Relaxed structures from a DFT study of ZrCl4 adsorbed on bare diamond(100), with symmetric dimers (2×1)

They can include metastable forms and reference structures, such as a clean host or a free molecule. Learned potentials proposed many of the starting structures, and made any amorphous part.

A slab (C128Cl4H16Zr), relaxed in r2SCAN+rVV10 with the first 64 atoms held:
149
Lattice="10.0616 0 0 0 10.0616 0 0 0 28" pbc="T T F"
H 0.001 0.067 5
H 2.516 0.067 5
H 5.032 0.066 5
H 7.547 0.067 5
H 0.001 2.549 5.038
H 2.516 2.549 5.038
H 5.032 2.549 5.038
H 7.547 2.549 5.038
H 0 5.096 5.001
H 2.516 5.096 5.001
H 5.031 5.096 5.001
H 7.546 5.096 5.001
H 0 7.579 5.038
H 2.516 7.579 5.038
H 5.031 7.579 5.038
H 7.546 7.579 5.038
C 0.001 0.481 6.013
C 2.516 0.481 6.013
C 5.032 0.481 6.013
C 7.547 0.481 6.013
C 0.001 2.103 6.038
C 2.516 2.103 6.038
C 5.032 2.103 6.038
C 7.547 2.103 6.038
C 0.001 5.511 6.014
C 2.516 5.511 6.014
C 5.031 5.511 6.014
C 7.547 5.511 6.014
C 0 7.133 6.038
C 2.516 7.133 6.038
C 5.031 7.133 6.038
C 7.547 7.133 6.038
C 1.258 0.115 6.818
C 3.774 0.115 6.818
C 6.289 0.115 6.818
C 8.805 0.115 6.818
C 1.258 5.146 6.818
C 3.774 5.146 6.818
C 6.289 5.146 6.818
C 8.804 5.146 6.818
C 1.258 2.451 6.853
C 3.774 2.451 6.853
C 6.289 2.451 6.853
C 8.805 2.451 6.853
C 1.258 7.481 6.852
C 3.774 7.481 6.853
C 6.289 7.481 6.853
C 8.804 7.481 6.853
C 1.258 3.819 7.641
C 3.774 3.819 7.641
C 6.289 3.819 7.641
C 8.804 3.819 7.641
C 1.258 8.85 7.641
C 3.774 8.85 7.641
C 6.289 8.85 7.641
C 8.804 8.85 7.641
C 1.258 1.255 7.83
C 3.774 1.255 7.829
C 6.289 1.255 7.83
C 8.805 1.255 7.829
C 1.258 6.286 7.829
C 3.774 6.286 7.83
C 6.289 6.286 7.83
C 8.804 6.286 7.83
C 0.001 3.82 8.563
C 2.515 3.821 8.565
C 5.03 3.82 8.563
C 7.547 3.819 8.561
C 2.518 8.85 8.569
C 5.034 8.849 8.571
C 10.058 8.85 8.57
C 7.545 8.85 8.565
C 0.001 1.258 8.679
C 2.516 1.257 8.681
C 5.03 1.258 8.678
C 7.548 1.259 8.676
C 2.517 6.29 8.684
C 5.034 6.291 8.685
C 7.546 6.289 8.68
C 10.059 6.29 8.685
C 0.002 2.564 9.436
C 2.516 2.564 9.438
C 5.03 2.564 9.436
C 7.547 2.564 9.434
C 2.524 7.594 9.448
C 7.538 7.593 9.444
C 5.039 7.592 9.455
C 10.052 7.593 9.453
C 0.001 0.015 9.597
C 2.517 0.014 9.599
C 5.03 0.016 9.594
C 7.546 0.017 9.589
C 0.002 5.043 9.597
C 2.517 5.044 9.599
C 5.03 5.041 9.593
C 7.546 5.04 9.589
C 1.259 2.566 10.274
C 3.773 2.566 10.275
C 6.288 2.566 10.27
C 8.805 2.566 10.27
C 1.258 7.596 10.277
C 3.792 7.595 10.297
C 6.3 7.595 10.309
C 8.77 7.595 10.299
C 1.259 0.014 10.541
C 3.775 0.012 10.539
C 6.289 0.017 10.522
C 8.803 0.02 10.529
C 1.259 5.043 10.542
C 3.775 5.045 10.539
C 6.289 5.04 10.523
C 8.803 5.038 10.53
C 1.259 1.377 11.328
C 3.774 1.375 11.327
C 6.287 1.376 11.321
C 8.804 1.379 11.322
C 6.287 3.708 11.346
C 8.804 3.705 11.347
C 1.259 6.406 11.325
C 3.795 6.409 11.324
C 6.279 6.402 11.3
C 8.793 6.397 11.318
C 1.259 8.74 11.349
C 3.794 8.738 11.348
C 6.279 8.746 11.324
C 8.793 8.75 11.342
C 1.259 3.707 11.353
C 3.774 3.709 11.352
C 0 1.848 12.008
C 2.517 1.849 12.01
C 5.032 1.849 12.007
C 7.545 1.849 12.001
C 0 3.224 12.023
C 2.517 3.223 12.025
C 5.032 3.224 12.023
C 7.545 3.222 12.016
C 2.524 6.879 12.002
C 10.055 6.879 11.997
C 2.524 8.256 12.017
C 10.055 8.257 12.012
C 7.536 6.748 12.094
C 5.042 6.77 12.115
C 5.042 8.364 12.133
C 7.536 8.391 12.111
Cl 7.49 6.006 13.759
Cl 7.488 9.103 13.786
Zr 5.239 7.546 14.195
Cl 4.037 5.729 15.136
Cl 4.037 9.338 15.181

A slab (C128Cl4H16Zr), relaxed in r2SCAN+rVV10 with the first 64 atoms held:
149
Lattice="10.0616 0 0 0 10.0616 0 0 0 28" pbc="T T F"
H 0.001 0.067 5
H 2.516 0.067 5
H 5.032 0.066 5
H 7.547 0.067 5
H 0.001 2.549 5.038
H 2.516 2.549 5.038
H 5.032 2.549 5.038
H 7.547 2.549 5.038
H 0 5.096 5.001
H 2.516 5.096 5.001
H 5.031 5.096 5.001
H 7.546 5.096 5.001
H 0 7.579 5.038
H 2.516 7.579 5.038
H 5.031 7.579 5.038
H 7.546 7.579 5.038
C 0.001 0.481 6.013
C 2.516 0.481 6.013
C 5.032 0.481 6.013
C 7.547 0.481 6.013
C 0.001 2.103 6.038
C 2.516 2.103 6.038
C 5.032 2.103 6.038
C 7.547 2.103 6.038
C 0.001 5.511 6.014
C 2.516 5.511 6.014
C 5.031 5.511 6.014
C 7.547 5.511 6.014
C 0 7.133 6.038
C 2.516 7.133 6.038
C 5.031 7.133 6.038
C 7.547 7.133 6.038
C 1.258 0.115 6.818
C 3.774 0.115 6.818
C 6.289 0.115 6.818
C 8.805 0.115 6.818
C 1.258 5.146 6.818
C 3.774 5.146 6.818
C 6.289 5.146 6.818
C 8.804 5.146 6.818
C 1.258 2.451 6.853
C 3.774 2.451 6.853
C 6.289 2.451 6.853
C 8.805 2.451 6.853
C 1.258 7.481 6.852
C 3.774 7.481 6.853
C 6.289 7.481 6.853
C 8.804 7.481 6.853
C 1.258 3.819 7.641
C 3.774 3.819 7.641
C 6.289 3.819 7.641
C 8.804 3.819 7.641
C 1.258 8.85 7.641
C 3.774 8.85 7.641
C 6.289 8.85 7.641
C 8.804 8.85 7.641
C 1.258 1.255 7.83
C 3.774 1.255 7.829
C 6.289 1.255 7.83
C 8.805 1.255 7.829
C 1.258 6.286 7.829
C 3.774 6.286 7.83
C 6.289 6.286 7.83
C 8.804 6.286 7.83
C 0.001 3.821 8.565
C 2.516 3.821 8.565
C 5.031 3.821 8.565
C 7.547 3.821 8.564
C 2.516 8.851 8.564
C 5.034 8.85 8.569
C 7.547 8.85 8.564
C 10.059 8.85 8.569
C 0.001 1.258 8.68
C 2.516 1.258 8.681
C 5.031 1.258 8.68
C 7.547 1.259 8.678
C 2.516 6.288 8.681
C 5.034 6.29 8.686
C 7.547 6.288 8.681
C 10.06 6.29 8.685
C 0.001 2.564 9.437
C 2.516 2.565 9.437
C 5.031 2.564 9.437
C 7.547 2.565 9.436
C 2.516 7.594 9.436
C 7.547 7.592 9.438
C 5.041 7.595 9.451
C 10.053 7.594 9.451
C 0.001 0.015 9.597
C 2.516 0.014 9.599
C 5.031 0.015 9.597
C 7.547 0.016 9.593
C 0 5.045 9.601
C 2.516 5.044 9.6
C 5.032 5.045 9.601
C 7.547 5.043 9.598
C 1.259 2.565 10.274
C 3.773 2.564 10.274
C 6.289 2.564 10.272
C 8.804 2.564 10.272
C 1.257 7.599 10.274
C 3.774 7.599 10.274
C 6.315 7.592 10.296
C 8.778 7.592 10.296
C 1.258 0.014 10.541
C 3.774 0.014 10.541
C 6.29 0.017 10.531
C 8.804 0.016 10.531
C 1.258 5.043 10.543
C 3.774 5.043 10.543
C 6.291 5.044 10.54
C 8.803 5.044 10.54
C 1.258 1.376 11.326
C 3.774 1.376 11.326
C 6.289 1.377 11.322
C 8.805 1.377 11.322
C 1.258 6.407 11.326
C 3.774 6.407 11.327
C 6.31 6.406 11.33
C 8.784 6.406 11.33
C 1.256 8.741 11.349
C 3.776 8.741 11.349
C 6.299 8.743 11.337
C 8.795 8.743 11.337
C 1.258 3.706 11.353
C 3.773 3.706 11.354
C 6.29 3.707 11.35
C 8.804 3.707 11.35
C 0 1.843 12.014
C 2.516 1.847 12.008
C 5.032 1.843 12.014
C 7.547 1.846 12.006
C -0.001 3.216 12.016
C 2.516 3.221 12.027
C 5.032 3.216 12.016
C 7.547 3.221 12.023
C 2.516 6.883 12.011
C 5.039 6.884 11.984
C 10.055 6.884 11.984
C 2.516 8.257 12.024
C 5.039 8.26 12.018
C 10.054 8.26 12.018
C 7.547 8.348 12.107
C 7.547 6.755 12.179
Cl 7.547 8.953 13.839
Zr 7.545 6.314 14.501
Cl 5.658 4.955 14.613
Cl 9.43 4.952 14.616
Cl 7.543 7.417 16.596

A slab (C128Cl4H16Zr), relaxed in r2SCAN+rVV10 with the first 64 atoms held:
149
Lattice="10.0616 0 0 0 10.0616 0 0 0 28" pbc="T T F"
H 0.001 0.067 5
H 2.516 0.067 5
H 5.032 0.066 5
H 7.547 0.067 5
H 0.001 2.549 5.038
H 2.516 2.549 5.038
H 5.032 2.549 5.038
H 7.547 2.549 5.038
H 0 5.096 5.001
H 2.516 5.096 5.001
H 5.031 5.096 5.001
H 7.546 5.096 5.001
H 0 7.579 5.038
H 2.516 7.579 5.038
H 5.031 7.579 5.038
H 7.546 7.579 5.038
C 0.001 0.481 6.013
C 2.516 0.481 6.013
C 5.032 0.481 6.013
C 7.547 0.481 6.013
C 0.001 2.103 6.038
C 2.516 2.103 6.038
C 5.032 2.103 6.038
C 7.547 2.103 6.038
C 0.001 5.511 6.014
C 2.516 5.511 6.014
C 5.031 5.511 6.014
C 7.547 5.511 6.014
C 0 7.133 6.038
C 2.516 7.133 6.038
C 5.031 7.133 6.038
C 7.547 7.133 6.038
C 1.258 0.115 6.818
C 3.774 0.115 6.818
C 6.289 0.115 6.818
C 8.805 0.115 6.818
C 1.258 5.146 6.818
C 3.774 5.146 6.818
C 6.289 5.146 6.818
C 8.804 5.146 6.818
C 1.258 2.451 6.853
C 3.774 2.451 6.853
C 6.289 2.451 6.853
C 8.805 2.451 6.853
C 1.258 7.481 6.852
C 3.774 7.481 6.853
C 6.289 7.481 6.853
C 8.804 7.481 6.853
C 1.258 3.819 7.641
C 3.774 3.819 7.641
C 6.289 3.819 7.641
C 8.804 3.819 7.641
C 1.258 8.85 7.641
C 3.774 8.85 7.641
C 6.289 8.85 7.641
C 8.804 8.85 7.641
C 1.258 1.255 7.83
C 3.774 1.255 7.829
C 6.289 1.255 7.83
C 8.805 1.255 7.829
C 1.258 6.286 7.829
C 3.774 6.286 7.83
C 6.289 6.286 7.83
C 8.804 6.286 7.83
C 0.003 3.819 8.569
C 2.516 3.819 8.564
C 5.028 3.819 8.569
C 7.547 3.821 8.564
C 0 8.851 8.565
C 2.516 8.851 8.563
C 5.032 8.851 8.565
C 7.547 8.851 8.565
C 0.003 1.259 8.685
C 2.516 1.257 8.68
C 5.029 1.259 8.685
C 7.547 1.257 8.681
C 0 6.289 8.68
C 2.516 6.289 8.678
C 5.032 6.289 8.68
C 7.547 6.288 8.681
C 2.516 2.561 9.438
C 7.547 2.563 9.437
C 0 7.595 9.437
C 2.516 7.596 9.435
C 5.032 7.595 9.437
C 7.547 7.596 9.438
C 0.01 2.564 9.451
C 5.022 2.564 9.451
C 0.001 0.014 9.601
C 2.516 0.012 9.597
C 5.03 0.014 9.601
C 7.547 0.013 9.6
C 0 5.046 9.597
C 2.516 5.046 9.592
C 5.032 5.046 9.597
C 7.547 5.045 9.599
C 1.285 2.561 10.296
C 3.747 2.561 10.296
C 6.288 2.568 10.274
C 8.805 2.568 10.274
C 1.259 7.595 10.272
C 3.773 7.595 10.272
C 6.289 7.596 10.274
C 8.804 7.595 10.274
C 1.26 0.013 10.54
C 3.772 0.014 10.54
C 6.289 0.013 10.543
C 8.805 0.013 10.543
C 1.259 5.047 10.531
C 3.773 5.047 10.531
C 6.289 5.045 10.541
C 8.805 5.045 10.541
C 1.279 1.375 11.33
C 3.753 1.375 11.33
C 6.289 1.376 11.327
C 8.805 1.376 11.327
C 1.268 3.712 11.337
C 3.764 3.712 11.337
C 6.287 3.71 11.349
C 8.807 3.71 11.349
C 1.258 6.408 11.322
C 3.774 6.408 11.322
C 6.289 6.407 11.326
C 8.805 6.407 11.326
C 1.259 8.738 11.35
C 3.773 8.738 11.35
C 6.289 8.737 11.354
C 8.804 8.737 11.354
C 0.008 1.853 11.984
C 5.024 1.853 11.984
C 7.547 1.852 12.011
C 0.008 3.229 12.018
C 5.024 3.23 12.018
C 7.547 3.226 12.024
C 0.001 6.873 12.014
C 2.516 6.877 12.006
C 5.031 6.873 12.014
C 7.547 6.878 12.008
C 0.002 8.247 12.015
C 5.03 8.247 12.016
C 2.516 8.252 12.023
C 7.547 8.252 12.027
C 2.516 3.317 12.107
C 2.516 1.724 12.179
Cl 2.516 3.922 13.839
Zr 2.519 1.282 14.501
Cl 0.637 9.979 14.614
Cl 4.411 9.992 14.615
Cl 2.513 2.387 16.595
